Calculations on Tl4O3 (P21/m) with r²SCAN yield a formation enthalpy of -0.7 eV/atom.
With r²SCAN, we obtain for Ag2SiTe3 (Cc) a formation enthalpy of -0.1 eV/atom.